Calculated properties

When LaYIr₂Zn [Pmmm] (SL with (m, n) = (1, 1)) is calculated with PBEsol, the volume is 20.4 Å³ per atom.
When YNiPtB2C [Cmmm] (2 + 2 superlattice) is calculated with r²SCAN+rVV10, the formation energy is -0.65 eV atom⁻¹.